Computed values

Experiment gives ZnO (P63mc) an ionisation energy of 7.3 eV (n-type, depends on adsorbed gases). According to hybrid DFT (HSE06), the (110) surface of rock-salt ZnO (Fm-3m) (10.7 Å film) has an ionization potential of 6.11 eV.
When AlSb (F-43m) is measured, the ionisation energy is 5.2 eV. At the LAK level, wurtzite aluminum antimonide(11-20) surface (film thickness 8.7 Å) shows an ionization potential of 5.25 eV.
At the DFT-PBEsol level, Sc2InGaO6(10-10) surface (P-3m1, #164) (film thickness 5.8 Å) shows an ionization potential of 5.93 eV.
According to WC, HgMg3S2Te2(11-20) surface (P3m1, #156) (film thickness 10.8 Å) has an ionization potential of 5.27 eV.